Computed values

With r²SCAN, we obtain for Co2 N4 Sr5 (P4/ncc) a ⟨V_Bader⟩(Sr) of 20.7 Å³, a ⟨V_Bader⟩(Co) of 23.9 Å³ and a ⟨V_Bader⟩(N) of 20.0 Å³.
Calculations on Ca2 La3 Ni2 (C2/m) with r²SCAN yield a ⟨V_Bader⟩(Ca) of 19.4 Å³, a ⟨V_Bader⟩(La) of 35.4 Å³ and a ⟨V_Bader⟩(Ni) of 32.2 Å³.
With r2SCAN+rVV10, we obtain for Sr2RhPd3Bi4 (P-4m2) a ⟨V_Bader⟩(Sr) of 20.4 Å³, a ⟨V_Bader⟩(Rh) of 23.6 Å³, a ⟨V_Bader⟩(Pd) of 23.7 Å³ and a ⟨V_Bader⟩(Bi) of 28.2 Å³.
Calculations on cubic KSbO3 with r²SCAN yield a ⟨V_Bader⟩(K) of 19.1 Å³, a ⟨V_Bader⟩(Sb) of 9.0 Å³ and a ⟨V_Bader⟩(O) of 14.5 Å³.
With r²SCAN, we obtain for Ca3 In3 Pt1 Si2 (P-62m) a ⟨V_Bader⟩(Ca) of 14.0 Å³, a ⟨V_Bader⟩(Pt) of 28.8 Å³, a ⟨V_Bader⟩(In) of 23.4 Å³ and a ⟨V_Bader⟩(Si) of 30.7 Å³.
Calculations on MnFe3 (Pm-3n) with r²SCAN yield a ⟨V_Bader⟩(Mn) of 11.9 Å³ and a ⟨V_Bader⟩(Fe) of 12.3 Å³.
With r2SCAN+U, we obtain for Sm2Mo2O7 (I41/a) a ⟨V_Bader⟩(Sm) of 14.9 Å³, a ⟨V_Bader⟩(Mo) of 10.9 Å³ and a ⟨V_Bader⟩(O) of 12.9 Å³.
Calculations on Co1 Hf1 V1 (Amm2) with r²SCAN yield a ⟨V_Bader⟩(Hf) of 14.6 Å³, a ⟨V_Bader⟩(V) of 13.5 Å³ and a ⟨V_Bader⟩(Co) of 15.8 Å³.
With r2SCAN+rVV10, we obtain for Cl3 Fr1 H2 (C2/c) a ⟨V_Bader⟩(Fr) of 41.1 Å³, a ⟨V_Bader⟩(H) of 3.0 Å³ and a ⟨V_Bader⟩(Cl) of 33.0 Å³.
Calculations on La2 Ni1 Rh2 Sc1 Sn3 (Amm2) with r²SCAN yield a ⟨V_Bader⟩(La) of 21.1 Å³, a ⟨V_Bader⟩(Sc) of 12.2 Å³, a ⟨V_Bader⟩(Ni) of 16.4 Å³, a ⟨V_Bader⟩(Rh) of 24.6 Å³ and a ⟨V_Bader⟩(Sn) of 24.1 Å³.
With r²SCAN, we obtain for C2 K2 Pd1 (P-3m1) a ⟨V_Bader⟩(K) of 23.4 Å³, a ⟨V_Bader⟩(Pd) of 35.3 Å³ and a ⟨V_Bader⟩(C) of 18.3 Å³.
With r²SCAN, we obtain for Fe1 S1 Sb1 (Pbca) a ⟨V_Bader⟩(Fe) of 10.8 Å³, a ⟨V_Bader⟩(Sb) of 20.9 Å³ and a ⟨V_Bader⟩(S) of 17.3 Å³.
With r2SCAN+rVV10, we obtain for Cl6 K3 Sn1 (R-3) a ⟨V_Bader⟩(K) of 21.4 Å³, a ⟨V_Bader⟩(Sn) of 17.4 Å³ and a ⟨V_Bader⟩(Cl) of 35.2 Å³.
With r²SCAN, we obtain for N1 Na3 O4 (Pbca) a ⟨V_Bader⟩(Na) of 8.5 Å³, a ⟨V_Bader⟩(N) of 4.1 Å³ and a ⟨V_Bader⟩(O) of 15.6 Å³.
Calculations on FrK2I3 (P-3m1) with r2SCAN+rVV10 yield a ⟨V_Bader⟩(Fr) of 46.7 Å³, a ⟨V_Bader⟩(K) of 23.3 Å³ and a ⟨V_Bader⟩(I) of 63.3 Å³.
With r²SCAN, we obtain for MnZn6 (R-3m) a ⟨V_Bader⟩(Mn) of 12.6 Å³ and a ⟨V_Bader⟩(Zn) of 15.2 Å³.